With RPBE//rev-vdW-DF2, we obtain for the reaction HCOOH* → HCO* + OH* on Rh(111) precovered with 1.3 acac per nm² (1.57 nm² cell, acac: acetylacetonate) (remark: the barrier may be too high, as the path starts above the reactants' lowest state; the clean surface's value is doubtful; the clean surface's cell may differ in width) a TS energy shift, covered minus clean surface, gas-referenced of 0.05 eV.
Calculations on the reaction NH2* → NH* + H* (decomposition of an adsorbed fragment; the group's H moves to a surface Si atom that is two bonds from its site, and its N atom bonds to a surface Si atom that is bonded to its site) at the two atoms of one dimer (Si-NH2 and Si-H) on Si(001)-(2×1), bare except at the reaction site (surface supercell of 2.36 nm²) with transition-state theory on rev-vdW-DF2//r2SCAN+rVV10 (remark: r2SCAN+rVV10 missed its lab check on barriers; a spin crossing wasn't calculated; its electronic state is in doubt) yield a lg(k/s⁻¹) at 400 °C of -0.9, a lg(k/s⁻¹) at 600 °C of 2.2, a lg(k/s⁻¹) at 800 °C of 4.2 and a lg(k/s⁻¹) at 1000 °C of 5.6.
Calculations on an O atom (bonded to 3 In and 1 Ga; 3.82 Å from the defect) at interstitial H (charge -1; as H on metal; nearest metals In at 1.8 Å, Ga at 1.9 Å, Zn at 2.5 Å, Zn at 3.2 Å and In at 3.3 Å) in amorphous InGaZnO_x (In/Ga/Zn molar ratio 2/1/3) with HSE06 on r2SCAN geometries (remark: such values missed their lab check; a learned potential made the glass; usually not the lowest form at this charge; includes a lasting rearrangement of the glass) yield a C_Q (e²qQ/h) of ¹⁷O of 2.68 MHz.
With LAK on r2SCAN geometries, we obtain for an O vacancy holding one H (charge 0; as H on metal; the missing O was bonded to 1 Ga and 3 Zn; nearest metals Zn at 1.9 Å, Zn at 2.1 Å, Ga at 2.1 Å, Zn at 3.0 Å and Ga at 3.3 Å) in amorphous Ga-Zn mixed oxide with a molar Ga-to-Zn ratio of 1:1 (remark: not checked against measurements; a learned potential made the glass; the structure isn't a minimum in HSE06; it may ionize in a larger cell; this form is never the stable one in HSE06) a square root of the second central moment of the full EPR spectrum due to In, Ga and H hyperfine interactions of 8.5 mT, an RMS field spread σB of the whole In, Ga and H EPR hyperfine pattern about its center of gravity (largest single-nucleus contribution excluded) of 6.2 mT and a spin delocalization (participation ratio, fraction of the ~160-atom cell) of 0.050.
Calculations on an O atom (bonded to 4 In at 2.20 to 2.31 Å) in In2O3 in the amorphous phase (pristine structure from quench run 6) with r2SCAN meta-GGA (remark: such values missed their lab check; a learned potential made the glass) yield a C_Q (e²qQ/h) of ¹⁷O of 1.94 MHz and an electric field gradient asymmetry parameter of 0.23.
With HSE06 hybrid DFT, we obtain for Li on Ga's site next to interstitial H in wurtzite GaN (P63mc) (charge 0, spin 1/2, about Cs symmetry, nucleus: Ga with 4 N at 1.92 to 1.94 Å, 1.94 Å from the atom with the most spin, mean of 2 alike) a CQ(⁶⁹Ga) of 13.7 MHz, an asymmetry parameter η of 0.45, a site spin magnetisation (Voronoi-cell integration) of -0.006 electrons, a PAW-sphere s spin population of the atom of -0.006 electrons, a PAW-sphere p spin population of the atom of -0.011 electrons and an atomic d spin population ρd (PAW sphere) of 0.009 electrons.
Calculations on the reaction Zr(CH3O)(MeCp)2(CH3)* → Zr(MeCp)2(CH3)* + CH3O* on Al-terminated D023-ZrAl3(110) with r2SCAN+rVV10//rev-vdW-DF2 (remark: this method puts whole depositions too far uphill) yield a ΔE of reaction with adsorbates at infinite separation of -0.59 eV.
With LAK on r2SCAN geometries, we obtain for an O atom (bonded to 2 In and 2 Zn; 3.02 Å from the defect) at an O vacancy with one H 4.6 Å away (charge -1; as H on metal; the missing O was bonded to 3 In and 1 Zn; the metals nearest to the vacant site are In at 1.7 Å, In at 2.3 Å, In at 2.5 Å, In at 2.5 Å and Zn at 3.5 Å) in amorphous In-Zn mixed oxide with a molar In-to-Zn ratio of 1:1 (remark: such values missed their lab check; a learned potential made the glass; it may ionize in a larger cell; metals trap two of the electrons, and in HSE06 such forms are almost never as stable as charge +1) a C_Q (e²qQ/h) of ¹⁷O of 5.97 MHz.
Calculations on gaseous AlH(tBu) (name: (tert-butyl)hydridoaluminium) with binary-encounter-Bethe (BEB) theory on G0W0 levels//ωB97X-D3(BJ) (remark: not checked against measurements) yield an electron energy at the ionization cross section maximum of 64 eV.
With r2SCAN meta-GGA, we obtain for a Zn atom (bonded to 5 O; 3.69 Å from the defect) at interstitial H (charge -1; as a hydroxyl; nearest metals In at 2.4 Å, Zn at 2.4 Å, In at 2.5 Å, Ga at 2.6 Å and In at 3.1 Å) in amorphous In-Ga-Zn oxide (In:Ga:Zn = 3:2:1) (remark: such values missed their lab check; a learned potential made the glass; metals trap two of the electrons, and in HSE06 such forms are almost never as stable as charge +1) a ⁶⁷Zn C_Q of 24.2 MHz and an electric field gradient asymmetry parameter of 0.73.
With BEEF-vdW on rescaled rev-vdW-DF2 geometries, we obtain for inward diffusion of O at the Sc-terminated ScSi(010) surface (axes c < a < b, 1.7 O atoms/nm², from its most stable site on the surface to that up to 2.15 Å deep) (remark: not checked against measurements; run without spin, though it may be magnetic) an overall energy barrier without zero-point correction of 2.43 eV.
Calculations on the dissociation of adsorbed Si2H6 into 2 adsorbed SiH3 on Mo(321) with 3.0 preadsorbed (CH3)3CN per nm² (A = 1.67 nm²) with harmonic transition-state theory on rev-vdW-DF2 (remark: this method missed its lab check on clean surfaces' barriers; the layer has a lower arrangement that the search missed; the layer rearranges into a higher form than its reference, and a lower one may exist; the search may have missed a lower arrangement of the layer; the path may rise further; only an estimate, as no saddle converged; may be too fast, as any rise to the separated fragments isn't counted; further bonds break past the saddle) yield a base-10 logarithm of the per-site reverse rate constant in s⁻¹ at 300 °C and unit coverages of -17.4.
With HSE06 on r2SCAN geometries, we obtain for an O atom (bonded to 2 In, 1 Ga and 1 Zn at 1.88 to 2.51 Å) in amorphous InGaZnO_x (In/Ga/Zn molar ratio 2/3/1) (pristine structure from quench run 4) (remark: such values missed their lab check; a learned potential made the glass) a C_Q (e²qQ/h) of ¹⁷O of -4.83 MHz.
Calculations on the reaction NH3 → NH2* + H* (dissociative adsorption) on clean TiN(100) (surface supercell of 1.16 nm²) with rev-vdW-DF2//r2SCAN+rVV10 (remark: not checked against measurements; its electronic state is in doubt) yield a ΔE_ads before reaction (negative if bound) of -0.86 eV, a reaction energy relative to the separated reactants of 0.15 eV and an energy of reaction from isolated reactants to product, at the best site identified of -0.10 eV.
With RPBE//rev-vdW-DF2, we obtain for the step in which adsorbed cyclo[C(CH2CH3)(SiI3)CHCHCHCH] gives up I to the mixed Ni/Si-terminated NiSi(010) surface (axes b < a < c), leaving cyclo[C(CH2CH3)(SiI2)CHCHCHCH]* (remark: not checked against measurements; may include a sideways shift of the top layer, which this method favours) a ΔE of reaction with adsorbates at infinite separation of -1.33 eV.
With DD-r2SCAN, we obtain for a complex of Y substituting for Zr and an O vacancy (YZr–VO) in ordered Hf0.5Zr0.5O2 (#7) (O site, 1 Hf + 2 Zr neighbours at a mean 2.11 Å, net moment 0 μB at charge +1 and 1 μB at charge 0) (remark: such values missed their lab check) a Franck–Condon shift dFC in charge state +1, from the geometry of charge state 0 of 1.19 eV, an electron–phonon coupling strength (Huang–Rhys factor) in charge state +1, from the geometry of charge state 0 of 35, an effective phonon energy ħΩ in charge state +1, along the +1/0 configuration coordinate of 28 meV, a Franck–Condon shift dFC in charge state 0, from the geometry of charge state +1 of 1.22 eV, an electron–phonon coupling strength (Huang–Rhys factor) in charge state 0, from the geometry of charge state +1 of 35 and an effective phonon energy ħΩ in charge state 0, along the +1/0 configuration coordinate of 30 meV.
Calculations on an O atom (bonded to 1 In and 2 Ga; 1.81 Å from the defect) at an O vacancy (charge 0; the missing O was bonded to 3 Ga; nearest metals Ga at 2.2 Å, Ga at 2.3 Å, Ga at 2.3 Å, Zn at 2.8 Å and Ga at 3.1 Å) in amorphous InGaZnO_x (In/Ga/Zn molar ratio 1/4/1) with HSE06 on r2SCAN geometries (remark: such values missed their lab check; a learned potential made the glass; includes a lasting rearrangement of the glass; the sign means little, as η is near 1) yield a C_Q (e²qQ/h) of ¹⁷O of -4.57 MHz.
With transition-state theory on PBEsol with r2SCAN+rVV10's prefactor, we obtain for a single Co adatom on Cu(100) with Zn in a quarter of its top layer (remark: not checked against measurements; the added element's arrangement is assumed) a single-path hopping rate in the most favourable direction at 25 °C of 0.047 s⁻¹, a single-path hopping rate in the most favourable direction at 100 °C of 29 s⁻¹, a single-path hopping rate in the most favourable direction at 250 °C of 44000 s⁻¹ and a single-path hopping rate in the most favourable direction at 400 °C of 2.6e+06 s⁻¹.
With ωB97M-V//ωB97X-D3(BJ), we obtain for the gas-phase dissociation ScCl3(NMe3)⁻ → ScCl2(NMe3) + Cl⁻ (remark: not checked against measurements) a reaction energy for dissociation at 0 K of 2.31 eV.
Calculations on zinc blende GaN with Sr on 12.5% of the cation sites and Ge on 12.5% of the cation sites (stress-free, one quasi-random Ga36Sr6Ge6N48 cell) with r2SCAN+rVV10 yield a mean atomic charge of Ga from Bader analysis of 1.63 e, a mean atomic charge of Ge from Bader analysis of 2.02 e, a mean atomic charge of Sr from Bader analysis of 1.44 e and a mean atomic charge of N from Bader analysis of -1.65 e.
With r2SCAN meta-GGA, we obtain for a complex of Al substituting for Mg and a H interstitial defect (Al_Mg–H_i) in rock-salt MgO (charge 0, Cs symmetry, atom: the defect's Al, with 6 O as neighbours) a single-atom spring constant k_max along the stiffest direction with all other atoms clamped of 28.4 eV/Å², an on-site force constant along the intermediate principal axis (all other atoms fixed) of 13.7 eV/Å² and a minimum principal value of the onsite force-constant tensor Φii (all other atoms clamped) of 13.4 eV/Å².
Calculations on the etch step (*Ge)2GeF2 + HF(g) + HF(g) → (*Ge)GeF3 + *GeH + HF(g) (HF breaking the Ge-Ge back bond, with a second HF as the proton's relay; once the site has reacted with 1 HF) on Ge(100)-(2×1), with one H on each dimer atom (1.28 nm² cell) with HSE06-D3(BJ)//r2SCAN+rVV10 (remark: its k-points omit Γ, so the gap may be too wide) yield a lowest unoccupied orbital energy ε_LUMO of the slab relative to E_vac (post-step, any volatile product removed) of -3.82 eV.
Calculations on an In atom (bonded to 4 O at 2.15 to 2.27 Å and 1 In at 2.82 Å; 2.2 Å from the defect's centre; 1.3 Å into the bixbyite In2O3 from the interface) at an O vacancy (charge 0; 0.1 Å into the amorphous Al2O3 from the interface) in a stack of amorphous Al2O3 on bixbyite In2O3(001) with HSE06 ΔSCF (remark: atoms' shifts narrowly missed their lab check; one small model of the interface; includes a wider rearrangement of the stack) yield a XPS binding-energy shift of In 3d from the same atom's defect-free value of -0.39 eV.
Calculations on an O atom (neighbours In at 2.12 Å (which has 5 O), In at 2.21 Å (5 O), In at 2.21 Å (6 O), In at 2.23 Å (6 O); 2.67 Å from the defect) at an O vacancy (charge 0; the missing O was bonded to 4 In; nearest metals In at 1.8 Å, In at 2.0 Å, In at 2.4 Å, In at 2.6 Å and In at 3.3 Å) in amorphous In-Ga mixed oxide with a molar In-to-Ga ratio of 3:1 (1 eV broadening, energies calibrated against the measured ZnO peak) with r2SCAN with half a core hole (remark: such values missed their lab check; a learned potential made the glass; it may ionize in a larger cell) yield an O K-edge absorption onset at a cross section of 0.25 Mb of 531.22 eV, a center of mass of the O K-edge XAS spectrum between 528 and 548 eV of 538.41 eV, a position of the 1st of 2 absorption peaks at the O K edge of 533.4 eV and a hν at the 2nd of 2 O K-edge absorption maxima of 538.2 eV.
Calculations on Zn2SnO4 (P4122) with Ce on 12.5% of the Zn sites (3.1×10²¹ cm⁻³) (periodic array of neutral dopants, site beside 4 O, at the undoped r2SCAN lattice, no spin-orbit coupling) with TASK on r2SCAN geometries (remark: not checked against measurements; one dopant per cell can't show mixed charge states) yield a number of free electrons donated by each dopant atom of 1.
Calculations on Al(C2H5)3 adsorbed on the Co-precovered (17.6 nm⁻²), Al/Co-terminated (110) surface of CoAl (A = 0.91 nm²) with optB88-vdW//rev-vdW-DF2 (remark: the same calculation in rev-vdW-DF2 missed its lab check on clean surfaces; an adsorbed state may be short-lived; it may split as it lands) yield a ΔE_ads (negative for stable adsorption) of -2.01 eV.
Calculations on C substituting for O (CO) in monoclinic ZrO2 (#14) (three-coordinate oxygen site, defect charge -2) with DFT (PBEsol) yield an on-site IFC of C (softest axis) of 5.1 eV/Å², an intermediate principal value of the onsite force-constant tensor Φii of the carbon atom of 17.3 eV/Å² and a maximum principal value of the onsite force-constant tensor Φii of the carbon atom of 33.1 eV/Å².
Calculations on the band of the antisymmetric Hf-O stretch of O bonded to three Hf (the 2nd highest in wavenumber of 3 such; one mode per cell) at the reacting site after the step O-H* + O-HfCl3* → (O)2HfCl2* + HCl (earlier: HfCl4 binds at O-H and loses Cl as HCl; one surface proton had also moved) on hydroxylated monoclinic HfO2(001), with 7.6 bridging OH per nm² (1.1 nm² cell) with rev-vdW-DF2 (remark: not checked against measurements; the product may have lower forms) yield an absolute IR intensity A per cell (E-field perpendicular to the surface) of 0.6 km/mol.
Calculations on a vacuum-separated ZrO2 (001) slab containing 6 cation layers and constructed from the monoclinic structure (space group P21/c) (2×1 cell, bare, 2 Dy on Zr sites and 1 O vacancy per 54 Å² cell, dopants in the outermost cation layer) with r2SCAN on r2SCAN+rVV10 geometries (remark: not checked against measurements) yield a dopant solution energy per Dy atom, bixbyite Dy2O3 consumed and monoclinic ZrO2 released of -0.003 eV per Dy and a change in E_vac(dopant side) − E_vac(far side) due to doping of -1.12 eV.
Calculations on the gas-phase oxygen transfer Ir(EtCp)(CO) + N2O → IrO(EtCp)(CO) + N2 with ωB97X-D3(BJ) yield a length of the new iridium–oxygen bond in the first reaction product of 1.78 Å, a Mayer bond order (MBO) of the newly formed Ir–O bond in the first product of 1.59 and a net atomic charge of Ir in the first product by Hirshfeld partitioning of 0.23 e.
Calculations on C on N's site next to Hf on Al's site in wurtzite AlN (P63mc) (charge +1, spin 1/2, about C3v symmetry, nucleus: Al with 3 N at 1.87 to 1.89 Å and 1 C at 1.97 Å, 1.97 Å from the atom with the most spin, mean of 3 alike) with HSE06 hybrid DFT (remark: the isotropic part lacks core polarization) yield a ²⁷Al Fermi contact coupling A_iso of -23.6 MHz and a ²⁷Al dipolar hyperfine coupling b (A∥ = a_iso + 2b) of 1.85 MHz.
With r2SCAN meta-GGA, we obtain for Ir on Hf's site at the I2 stacking fault on (0001) in Hf (#194) (remark: this method missed its lab check; a lower structure may be missing) a change in fault energy per 1% of sites, estimated for a dilute random solid solution of -12.4 mJ/m².